First-principles data

crystal & case & theory & remark & stable charge with the Fermi level at the VBM of monoclinic HfO2 [e] & stable charge with the Fermi level at the CBM of monoclinic HfO2 [e] \\
\hline
V_O near the m-HfO2(001)/a-SiO2 interface & 2.0 Å deep in a-SiO2, measured from interface 1 & HISS & one site in one model; shallow levels aren't counted; a nearby site is lower; a lower state of another sort isn't counted & 2 & 0.00 \\